TaPt9Ga2 (P4/mmm), neutral N interstitial, 24-atom cell | r2SCAN+SOC | density of states within about 0.4 eV of the Fermi energy: 0.417 states/eV per atom
AlMn (Pm-3m, cubic), Pt_Mn center, 6.25% Pt | DFT-r2SCAN | unit cell dimension a: 3.035 angstrom | average bond length at the dopant site (8 nearest neighbors): 2.621 angstrom
AlAs3In2(10-10) surface (P63mc, hexagonal), 7.3 Å film | DFT-PBEsol | electron affinity χ: 4.01 eV
HI2La, 2D sheet | DFT-HSE06 | ionization energy: 7.07 eV
W9Sn2Pt16 (C2/m), middle pair | HISS (remark: doubtful: it includes the strain energy of another functional's geometry) | pair association energy (negative favors association): 0.112 eV
K2NbO6Ta (Fm-3m, cubic) | PBE0 | enthalpy of mixing ΔH_mix from the Pm-3m end members KTaO3 and KNbO3: 0.377 meV/atom
CPRu2Y(100) surface (Cmcm, orthorhombic), 5.6 Å film | DFT-r2SCAN | surface energy per unit area: 2.21 J/m²
Cu2InAlTe4 (I-4) | DFT-PBEsol | C13: 44.45 GPa | C33: 72.80 GPa | C44: 31.11 GPa | νH: 0.314 | polycrystalline longitudinal sound velocity: 3.845 km/s | S-wave velocity of the polycrystalline material: 2.001 km/s